Calculated properties

At the MACE-MPA-0 (machine-learned potential) level, trigonal Ga₅AlSb₃As₃ [P3m1, #156] shows an enthalpy of formation of -0.23 eV per atom.
At the DFT (LDA) level, Ti3Ni2Cu [P-3m1] (remark: doubtful: it includes the strain energy of another functional's geometry) shows an enthalpy of formation of -0.26 eV per atom.
At the PET-OMat-S (machine-learned potential) level, orthorhombic Sc₃CoAg₂ [Cmmm, #65] shows an enthalpy of formation of -0.29 eV per atom.
According to vdW-DF2, trigonal Ni₂PdCuIn₂ [P3m1, #156] (remark: doubtful: it includes the strain energy of another functional's geometry) has an enthalpy of formation of 0.08 eV per atom.